Computed values

Ga3P2As (space group Imm2, No. 44), (010) facet, 17.8 Å film by PBE → E_vac − E_VBM 5.09 eV
Mg2SnO4 (space group Pbam, No. 55), (010) facet, 9.8 Å film by PBE → E_vac − E_VBM 6.76 eV